amorphous In-Ga-O with In:Ga = 2:1, In atom (bonded to 6 O at 2.03 to 2.28 Å), sample 8, generated by quenching, no defect introduced / HSE06 on r2SCAN geometries (remark: such values missed their lab check, which had only other elements; a learned potential made the glass) / ¹¹⁵In C_Q -252 MHz
monoclinic hafnium oxide, Mg–Nb complex (Mg(Hf)–Nb(Hf)), 0 charge state, S = 1/2, symmetry close to C1 / DD-PBE0 on HSE06 geometries (remark: this charge is never the stable one) / net spin magnetization summed over all Hf sites -0.03 electrons / net spin magnetization summed over all Mg sites 0.00 electrons / net spin magnetization summed over all Nb sites 0.00 electrons / net spin magnetization summed over all O sites 1.03 electrons
bare Rh(111), C atom (in C2H6Al; bonded to 3 H and Al, and to Rh of the surface) of the adsorbed product of the step AlMe3 → AlMe2* + Me*, coverage 1.01 per nm² / RPBE ΔSCF on r2SCAN+rVV10 geometries (remark: its lab check passed, but had no case like this; the product may have lower forms) / E_B(C 1s) (E_F = 0, calibrated to one experimental line) 283.63 eV
HfO₂/SiO₂ on (001) Si₀.₅Ge₀.₅ coherently strained to silicon, O atom (bonded to 3 Hf at 1.97 to 2.27 Å; 3.6 Å into the amorphous HfO2 from the SiO2/HfO2 interface nearest the channel's lower face) in a stack / r2SCAN ΔSCF on HSE06 geometries (remark: atoms' shifts narrowly missed their lab check; one small model of the interface; the alloy is an ordered stand-in; a final state kept from drawing electrons into an empty level; includes this model's interface dipole) / O 1s core-level shift relative to the mean binding energy inside the amorphous SiO₂ on the channel's top face -1.42 eV
the reaction CH3CH2OH* → CH2CH2OH* + H* on Ru(0001) precovered with 5.9 Cl per nm², 1.02 nm² cell / r2SCAN+rVV10//rev-vdW-DF2 (remark: not checked against measurements) / ΔE_rxn (species adsorbed separately) 0.18 eV
OH-terminated α-cristobalite SiO₂(101) with 4.9 single Si-OH groups per nm², gain peak (mostly the umbrella of CH3 bonded to C) in the infrared difference spectrum (after less before, reacting groups only, field normal to the surface, 20 cm-1 line width) of the step O-SiMe3* + AlMe2(OiPr) → O-AlMe(OiPr)* + SiMe4 (earlier: SiMe3(NMe2) binds at O-H and loses NMe2 as HNMe2), cell area 1.6 nm² / r2SCAN+rVV10 (remark: not checked against measurements; the product may have lower forms) / integrated absorption intensity A gained per cell, as for one IR line of equal height 17 km/mol
the reaction Ni(CH3CH(CH2)NCHCHNCH(CH3)CH3)* → Ni* + CH3CH(CH2)NCHCHNCH(CH3)CH3* on Al-terminated NiAl(100) / rev-vdW-DF2 (remark: this method missed its lab check) / E_a from the adsorbed reactant 1.04 eV
amorphous Ga-Zn-O with Ga:Zn = 5:1, O atom (bonded to 2 Ga and 1 Zn; 3.78 Å from the defect) at an O vacancy (charge +2; the missing O was bonded to 3 Ga; nearest metals Ga at 2.0 Å, Ga at 2.1 Å, Ga at 2.7 Å, Ga at 2.9 Å and Ga at 3.3 Å) / r2SCAN (remark: not checked against measurements; a learned potential made the glass; includes a lasting rearrangement of the glass; without the cell's charged background, about 0.2 eV higher per unit of positive charge; with the core hole its sign may differ) / initial-state O 1s core-level binding energy shift relative to the O average in the defect-free film 0.28 eV / initial-state O 1s core-level binding energy shift relative to the same atom in the defect-free structure 0.59 eV
surface reaction WO(OH)Cl₂(ads) + H(ads) → WOCl₂(ads) + H₂O(ads) on W(110) / harmonic transition-state theory on rev-vdW-DF2 (remark: this method missed its lab check on barriers; the path's real top is probably higher; only an estimate, as no saddle converged; further bonds break past the saddle) / log10 of the forward rate constant in s⁻¹ at 200 °C, per site at unit coverages -1.0 / log10 of the forward rate constant in s⁻¹ at 300 °C, per site at unit coverages 1.3 / log10 of the forward rate constant in s⁻¹ at 400 °C, per site at unit coverages 3.0 / log10 k_b (s⁻¹ per site, unit coverages) at 300 °C 12.1
8-cation-layer free-standing (100) slab of NaCl-type AlN (Fm-3m), 3 adsorbed H₂O per face in a 2×2 cell (32 Å²) / r2SCAN+rVV10 (remark: not checked against measurements; it may have no barrier to the lower form; only metastable) / percentage change from bulk in the separation of cation layers 1 and 2 (labelled from the surface inwards, mean of upper and lower faces) 4.0 % / percentage change from bulk in the separation of cation layers 2 and 3 (labelled from the surface inwards, mean of upper and lower faces) -0.3 % / percentage change from bulk in the separation of cation layers 3 and 4 (labelled from the surface inwards, mean of upper and lower faces) 0.1 % / percentage change from bulk in the separation of cation layers 4 and 5 (labelled from the surface inwards, mean of upper and lower faces) 0.0 %
(111) face of bare palladium, ordered monolayer of the phosphonic acid C6H7O3P (R-PO(OH)2 → RPO3H* + ½ H2, R = phenyl) / optB88-vdW on rev-vdW-DF2 geometries (remark: this kind of calculation missed its lab check; r2SCAN+rVV10's magnetism here may be an artefact; at one density or more, without spin, though the layer may be magnetic) / surface coverage that minimizes the energy per molecule (out of 3.81, 4.36 and 5.09) 3.81 molecules/nm²
tetragonal rutile tin dioxide, In–Nb complex (In(Sn)–Nb(Sn)), charge +1, spin 1/2, about Cs symmetry, nucleus: O with 2 Sn at 2.16 to 2.18 Å and 1 In at 2.28 Å, with the most spin / HSE06 / ¹⁷O Fermi contact term -51.8 MHz / ¹⁷O anisotropic HFCC A_aniso (A∥ = A_iso + 2A_aniso) -131 MHz / ¹⁷O quadrupole coupling constant -13.5 MHz / EFG asymmetry parameter η 0.27 / Voronoi atomic spin population ρ 0.897 electrons / atomic s spin population ρ_s (PAW sphere) 0.013 electrons
monoclinic zirconia, Nb incorporated on the Zr sublattice, spin state with total moment 1 μB for defect charge 0 and 2 μB for defect charge -1 / DD-r2SCAN (remark: such values missed their lab check) / lattice relaxation energy in charge state 0, starting from the relaxed structure of charge state -1 0.93 eV / S_HR in charge state 0, from the geometry of charge state -1 15 / energy of the effective phonon mode at charge 0, 1D configuration coordinate for the 0/-1 transition 56 meV / lattice relaxation energy in charge state -1, starting from the relaxed structure of charge state 0 0.90 eV / S_HR in charge state -1, from the geometry of charge state 0 15 / energy of the effective phonon mode at charge -1, 1D configuration coordinate for the 0/-1 transition 53 meV
TiB2 (space group P6/mmm), Pt on B's site / RPBE on r2SCAN geometries (remark: not checked against measurements; may not be converged with the cell's size) / Pt impurity formation energy, referenced to bulk Pt and bulk B 5.33 eV
bare GaAs(110), band of the antisymmetric C-H stretch of CH3 bonded to N (the higher in wavenumber of 2 such; 2 modes per cell) at the reacting site after the step SiMe3(NMe2) → SiMe3* + NMe2*, 1.4 nm² cell / rev-vdW-DF2 (remark: not checked against measurements; the product may have lower forms) / IR intensity per cell with the field normal to the surface 4.9 km/mol
OH-terminated amorphous InGaZnO₄ (6.9 OH nm⁻²), band of the O-H stretch of weakly hydrogen-bonded OH bonded to Ga (one mode per cell) at the reacting site after the step O-ZrCl3* + H2O → O-ZrCl2(OH)* + HCl (earlier: ZrCl4 binds at O-H and loses Cl as HCl), cell area 1.2 nm² / rev-vdW-DF2 (remark: one small patch, and a learned potential made the glass; other bonds also changed, which the equation doesn't show; the product may have lower forms) / average interatomic distance in the bonds that stretch 0.978 Å
Bi monomer at a close-packed step on Ir(100) / PBEsol (remark: the same calculation in r2SCAN+rVV10 missed its lab check on metal adatoms) / atomic adsorption energy at the ascending step edge, relative to the free atom (negative if bound) -5.618 eV
amorphous Ga-Zn-O with Ga:Zn = 1:1, Ga atom (bonded to 4 O; 3.74 Å from the defect) at interstitial H (charge +1; as a hydroxyl; nearest metals Zn at 2.3 Å, Ga at 2.6 Å, Ga at 2.6 Å, Zn at 2.6 Å and Zn at 2.7 Å) / r2SCAN (remark: not checked against measurements; a learned potential made the glass; without the cell's charged background, about 0.2 eV higher per unit of positive charge; with the core hole its sign may differ) / initial-state Ga 1s core-level binding energy shift relative to the Ga average in the defect-free film 0.28 eV / initial-state Ga 1s core-level binding energy shift relative to the same atom in the defect-free structure 0.06 eV
ordered Hf₀.₅Zr₀.₅O₂ (space group Pc), Al–Al complex (Al(Hf)–Al(Hf)), polar orthorhombic phase, Hf and Zr in alternate (001) planes, charge -1, spin 1/2, about C1 symmetry, nucleus: Al with 6 O at 1.86 to 2.03 Å, part of the defect, 1.86 Å from the atom with the most spin / HSE06 (remark: this charge is never the stable one; the isotropic part lacks core polarization) / ²⁷Al principal hyperfine constant A_ii (smallest in magnitude) -28.2 MHz / aluminum-27 A-tensor principal value ranked second by magnitude -32.1 MHz / aluminum-27 A-tensor principal value with the largest magnitude -32.3 MHz
rutile TiO2 with 1 Y for Ti and 1 P for Ti in 16 formula units, lowest arrangement found, stress-free, space group P1, the ideal rutile cell's axes a ≤ b / PBEsol (remark: not checked against measurements; the rutile cell can't hold a distortion that may lower it; the cell is polar, so this may be a frozen ferroelectric's response; undoped rutile TiO2 comes out much too soft; includes local shifts around the defects) / ionic polarisation using formal charges 12.2 μC/cm²
monoclinic gallium oxide, Br incorporated on the O sublattice, charge +2, spin 1/2, on the O site with 3 Ga at a mean 1.91 Å, about C1 symmetry, nucleus: O with 3 Ga at 1.85 to 1.92 Å, 2.82 Å from the atom with the most spin / DD-PBE0 on HSE06 geometries (remark: this charge is never the stable one) / ¹⁷O Fermi contact term -6.56 MHz / ¹⁷O anisotropic HFCC A_aniso (A∥ = A_iso + 2A_aniso) -4.99 MHz / ¹⁷O quadrupole coupling constant 6.88 MHz / Voronoi atomic spin population ρ 0.026 electrons
perovskite SrHfO₃ supercell of 8 formula units with 2 Hf replaced by Er and 1 O removed, most stable configuration found, stress-free, Pm symmetry, pseudocubic setting (a ≤ b ≤ c) / PBEsol on r2SCAN+rVV10 geometries (remark: this method missed its lab check) / electronic contribution to the permittivity along a 4.36 / high-frequency dielectric constant along b 4.31 / optical-frequency dielectric constant for E ∥ c 4.31
bare CoSi2(111), ending in a Si-Co-Si trilayer, ordered monolayer of the phosphonic acid C6H7O3P (R-PO(OH)2 → RPO3H* + ½ H2, R = phenyl), 3.28 molecules per square nanometre, with 2 in the computational cell / rev-vdW-DF2 (remark: this kind of calculation missed its lab check; a proton has passed between the heads, so the equation gives their average form) / monolayer thickness (top atom of the uncoated surface to top atom of the molecules, excluding H) 6.1 Å
the reaction CCHCHCCHC* → CHCHCCHC* + C* on Mo/Si-terminated tetragonal MoSi2(110) / harmonic transition-state theory on RPBE//rev-vdW-DF2 (remark: the barrier may be too low, as DFT didn't follow the whole path) / log10 k_f(200 °C) in s⁻¹ -3.4 / log10 k_f(300 °C) in s⁻¹ -0.5 / log10 k_f(400 °C) in s⁻¹ 1.5 / log10 k_b (s⁻¹ per site, unit coverages) at 300 °C 4.2
amorphous In-Zn-O with In:Zn = 2:1, O atom (of a hydroxyl; neighbours Zn at 1.98 Å (which has 4 O), Zn at 2.22 Å (5 O), In at 2.28 Å (6 O); H at 0.990 Å; 0.99 Å from the defect) at interstitial H (charge -1; as a hydroxyl; nearest metals Zn at 2.1 Å, Zn at 2.4 Å, In at 2.7 Å, In at 2.8 Å and In at 2.9 Å) / HSE06 on r2SCAN geometries (remark: such values missed their lab check; a learned potential made the glass; it may ionize in a larger cell; metals trap two of the electrons, and in HSE06 such forms are almost never as stable as charge +1) / nuclear quadrupole coupling constant C_Q of ¹⁷O -5.06 MHz / EFG asymmetry parameter η 0.45
clean, distorted cubic TaN(100) surface, surface Ta atom (bonded to 5 N, and to N of the adsorbate; 0.6 Å below the adsorbate-free surface's top heavy atom; one of 2 alike) beside intact adsorbed SiH2(NHtBu)2, adsorbed at a surface density of 0.65 × 10¹⁴ per cm² / r2SCAN on r2SCAN+rVV10 geometries (remark: the thin slab distorts; the surface is metastable, as it has a lower form) / Bader charge on Ta in the ground state 1.74 e / QTAIM charge of Ta in the presence of the core hole, including the hole's charge 1.25 e / spread of initial-state Ta 4f7/2 binding-energy shifts over like sites (maximum minus minimum) 0.17 eV
the gas-phase ion-pair formation e⁻ + ScCp2H → ScCpH⁺ + Cp⁻ + e⁻ / PBE0-D3(BJ)//ωB97X-D3(BJ) (remark: not checked against measurements) / thermochemical onset at 0 K 8.45 eV
O abstraction from HCOOH* forming CHOH* and O* on Mo(321) functionalized with 1.8 acac per nm², 1.67 nm² cell, acac: acetylacetonate / harmonic transition-state theory on optB88-vdW//rev-vdW-DF2 (remark: the same calculation in rev-vdW-DF2 missed its lab check on clean surfaces' barriers; the layer has a lower arrangement that the search missed; any barrier to entering the layer is left out) / log10 of the probability of reaction per impinging gas molecule at 300 °C, provided the layer does not block it 0.0
cubic Y2O3 (space group Ia-3), Hf on Y's site next to Hf on Y's site, charge 0, on the Y site with 6 O at 2.25 to 2.33 Å / r2SCAN (remark: such values missed their lab check, which had only other elements) / Y 3d binding energy shift relative to defect-free bulk in the initial-state approximation (single atom 2.9 Å from the defect centre) 0.21 eV / Y 3d binding energy shift relative to defect-free bulk in the initial-state approximation (single atom 5.0 Å from the defect centre) 0.08 eV / Y 3d binding energy shift relative to defect-free bulk in the initial-state approximation (single atom 5.7 Å from the defect centre) -0.23 eV
gaseous Bi(SH), name: (sulfanyl)bismuth / binary-encounter-Bethe (BEB) theory on G0W0 levels//ωB97X-D3(BJ) (remark: not checked against measurements) / total cross section for ionization by electron impact at 8 eV 0.0330 Å² / total cross section for ionization by electron impact at 10 eV 0.732 Å² / total cross section for ionization by electron impact at 12 eV 2.00 Å² / total cross section for ionization by electron impact at 15 eV 3.85 Å² / total cross section for ionization by electron impact at 20 eV 6.24 Å² / total cross section for ionization by electron impact at 30 eV 8.89 Å²
amorphous Si2N2O with 1.7 NH2, 3.4 OH and 3.4 NH per nm², C atom (bonded to H, O and C, and to N of the surface) of intact adsorbed butanal, coverage 0.85 per nm² / PBEsol ΔSCF on r2SCAN+rVV10 geometries (remark: its lab check passed, but had no case like this; one small patch, and a learned potential made the glass; the surface is metastable, as it has a lower form) / BE(C 1s) relative to E_vac of the surface prior to adsorption (single-line experimental calibration) 292.42 eV
Si(100)-(2×1):Cl with one Cl per dimer Si atom, recoil ejection of SiCl from the surface, 1.18 nm² cell at 0 K, SiCl group kicked as a whole at 50° from the outward normal and a random open azimuth, 3 Si-Si bonds to the surface, its Si 1.94 Å below the highest atom / r2SCAN molecular dynamics (remark: not checked against measurements) / estimated outward kinetic energy of the ejected SiCl₂ after a recoil of 9.059 eV 0.18 eV / estimated outward kinetic energy of the ejected SiCl₂ after a recoil of 11.38 eV 1.34 eV / estimated outward kinetic energy of the ejected SiCl₂ after a recoil of 14.04 eV 1.88 eV